Computed values

r²SCAN+rVV10 predicts that AgMgInSe$_{3}$ (Cm, monoclinic) has a single-crystal elastic constant C46 of -5.1 GPa.
HSE06 predicts that rutile VO2 (P42/mnm) has a theoretical E$_{g}$^dir of 2.10 eV.
r²SCAN predicts that Y$_{2}$MgGa$_{9}$ (P4/mmm, tetragonal) has an average Bader volume per Y atom of 15.3 Å³, an average Bader volume per Mg atom of 6.0 Å³ and an average Bader volume per Ga atom of 20.9 Å³.
r²SCAN predicts that BaAgF4 (C2/c) has a pressure coefficient of the band gap dE_g/dP of 19.4 meV/GPa, a theoretical slope of E$_{g}$ versus the natural logarithm of volume of -0.49 eV, a theoretical derivative of the smallest direct gap with respect to ln V of -1.85 eV, a logarithmic volume derivative of the magnetic moment of -0.10 and an inverse volume compressibility of 25.2 GPa.
HSE06 gives K$_{3}$Y$_{3}$PuS$_{8}$ (R-3m, rhombohedral) a theoretical VBM–CBM gap of 2.03 eV.
r²SCAN gives Cr4GaAlC2 (P-6m2) an avg. Bader charge (Cr) of 0.78 e, an avg. Bader charge (Ga) of -0.37 e, an avg. Bader charge (Al) of 0.31 e and an avg. Bader charge (C) of -1.53 e.
r²SCAN+rVV10 predicts that K5AuO2Br2 (Pbam) has a convex hull distance ΔE$_{hull}$ of 0.0 meV/atom, a cohesive energy (E$_{coh}$) of 3.24 eV per atom, a mass density of 3.82 g/cc and a DFT+SOC formation energy of -1.527 eV per atom.
r²SCAN predicts that Mn$_{2}$CrVSe$_{6}$ (R3, rhombohedral) has a logarithmic volume derivative of the magnetic moment of 0.54 and an inverse volume compressibility of 77.3 GPa.
r²SCAN predicts that PdAlO$_{2}$ (R-3m, rhombohedral) has an average Bader volume per Pd atom of 15.8 Å³, an average Bader volume per Al atom of 3.1 Å³ and an average Bader volume per O atom of 11.3 Å³.
HSE06 predicts that NaHF2 (I4/mcm) has a theoretical VBM–CBM gap of 9.46 eV.
r²SCAN gives Ti2FeCo3 (R-3m) an atomic volume of 12.7 Å^3/atom.
HSE06 gives Y3Si2O6Cl5 (C2/m) a theoretical VBM–CBM gap of 6.14 eV.
r²SCAN predicts that Mo2Co3Ir3 (Amm2) has a plasma frequency ω$_{p}$ of 2.57 eV, an rms band velocity at the Fermi level of 2.34 ×10⁵ m/s, a ρλ of 19.6 ×10⁻¹⁶ Ω m², a ħω_p,min of 2.28 eV, a maximum Drude plasma frequency of 2.81 eV and a ρλ product along the best axis of 15.9 ×10⁻¹⁶ Ω m².
r²SCAN + SOC gives Lu$_{2}$WO$_{6}$ (P2/c, monoclinic) a SOC-induced valence-band spin splitting of 0.00 meV, a spin-splitting parameter α of the valence band of 0.00 eV Å, a CB spin splitting of 0.00 meV and a coefficient α of the linear-in-k spin splitting in the conduction band of 0.00 eV Å.
r²SCAN gives Y$_{4}$Cu$_{3}$Ga (Pmm2, orthorhombic) a magnetisation μ$_{0M}$ of 0.005 T and a spin polarization of the density of states at the Fermi level of -4 %.
r²SCAN predicts that Mg$_{3}$Ir$_{3}$Cu$_{2}$B (P-62m, hexagonal) has an ε$_{2}$^inter(3 eV) of 16 and an ε$_{2}$^inter(5 eV) of 6.9.
r²SCAN+U predicts that Na$_{2}$LaCeTi$_{4}$O$_{12}$ (C2, monoclinic) has an atomic volume of 11.5 Å^3/atom.
r²SCAN predicts that Ba$_{2}$HIO$_{6}$ (Cm, monoclinic) has an average Bader volume per Ba atom of 23.4 Å³, an average Bader volume per H atom of 2.3 Å³, an average Bader volume per I atom of 8.5 Å³ and an average Bader volume per O atom of 15.0 Å³.
r²SCAN+U+rVV10 predicts that KMnInBr$_{4}$ (P2$_{1}$/m, monoclinic) has a Mn–Br nearest-neighbor distance of 2.49 angstrom, an In–Br nearest-neighbor distance of 3.25 angstrom and a K–Br nearest-neighbor distance of 3.27 angstrom.
r²SCAN gives Au$_{8}$Zn$_{2}$Al$_{3}$ (Cmmm, orthorhombic) a real part of the dielectric function at 633 nm of -23 and an imaginary dielectric function ε$_{2}$(633 nm) of 14.
r²SCAN predicts that SrAgZn$_{11}$ (C2/m, monoclinic) has an avg. Bader charge (Sr) of 1.31 e, an avg. Bader charge (Ag) of -0.52 e and an avg. Bader charge (Zn) of -0.07 e.
r²SCAN predicts that ScCuGa$_{2}$ (Cmcm, orthorhombic) has a formation enthalpy of -0.47 eV per atom.
HSE06 predicts that RbInUCl6 (P-31c) has a maximum absolute local magnetic moment on U (atomic-sphere integration) of 1.88 μB.
r²SCAN gives RhPt$_{5}$Sn$_{2}$ (Pbam, orthorhombic) a ħω_p (intraband, unscreened) of 2.35 eV, a lowest plasmon frequency of 22.48 eV, an absorptance averaged over the solar spectrum in the opaque limit of 41 %, a VLT (10 nm film) of 11 %, a width of the energy range where the principal components of Re ε differ in sign of 0.00 eV and an average imaginary part of the interband relative permittivity (800–2500 nm) of 24.
r²SCAN predicts that Ag6UF12 (R-3) has a U–F nearest-neighbor distance of 2.08 angstrom and an Ag–F nearest-neighbor distance of 2.23 angstrom.
r²SCAN predicts that La2Ni6ZnGe (C2/m) has an average Bader volume per La atom of 21.9 Å³, an average Bader volume per Ni atom of 14.9 Å³, an average Bader volume per Zn atom of 15.6 Å³ and an average Bader volume per Ge atom of 18.1 Å³.
r²SCAN gives CaPdZn$_{2}$ (Cmcm, orthorhombic) an atomic volume of 18.7 Å^3/atom.
r²SCAN gives MnPt$_{5}$Sb (P4/mmm, tetragonal) a Mn spin moment magnitude (with SOC) of 4.14 μB and a total spin moment M$_{spin}$ with spin–orbit coupling (SOC) of 4.56 μB per formula unit.
r²SCAN+U predicts that RbGdNiO$_{3}$ (Cmcm, orthorhombic) has a size of the Gd NMR quadrupolar coupling C$_{Q}$ of 642 MHz, a highest nuclear quadrupole resonance frequency of gadolinium of 336 MHz, a nickel electric field gradient (V$_{zz}$) of -14.5 ×10²¹ V/m², an EFG asymmetry parameter η at the Ni site of 0.31, a size of the Ni NMR quadrupolar coupling C$_{Q}$ of 56.8 MHz and a highest nuclear quadrupole resonance frequency of nickel of 28.9 MHz.
r²SCAN gives Na$_{3}$LiPu$_{3}$S$_{8}$ (R-3m, rhombohedral) an electron density-of-states effective mass of 18 m_e, a conduction-band effective DOS at room temperature of 1.8e+21 cm^-3, a gap to the next-higher conduction band in the same spin channel of 0.00 eV, a hole effective mass of 2.8 m_e, a density of states effective mass of holes of 2.7 m_e and a N$_{V}$ (300 K) of 1.1e+20 cm^-3.
r²SCAN gives TiRhAuZn (P4mm, tetragonal) a real part of the dielectric function at 633 nm of -3.4 and an imaginary dielectric function ε$_{2}$(633 nm) of 17.
r²SCAN gives AgPd2O4 (C2/m) a maximum local spin magnetic moment μ$_{spin}$ within a sphere of 0.25 μB.